DFT results

Formula	Symmetry	Theory	Electron mass (at 6° from the normal to the bc plane) [m_e]	Electron mass (along b) [m_e]	Electron mass (at 6° from c) [m_e]
C10H10Cl2CoN2O2	C2/c	r2SCAN+rVV10	6.0	13	18